DFT results

compound, symmetry, system, method, result
rhombohedral GaTe, No. 160, "2D sheet, 2L", PBE+D3(BJ), directionally averaged hole effective mass (harmonic mean) 1.104 mₑ
monoclinic InN6Sc5, No. 12, -, DFT-PBE, directionally averaged hole effective mass (harmonic mean) 0.400 mₑ; modulus of rigidity (Hill average) 135.2 GPa; E_Hill 328.4 GPa
ScGaAl2P4, Pm, -, DFT-r2SCAN, directionally averaged hole effective mass (harmonic mean) 0.772 mₑ
monoclinic ordered Sc0.6Ga0.4N, No. 12, -, DFT-PBE, directionally averaged hole effective mass (harmonic mean) 0.460 mₑ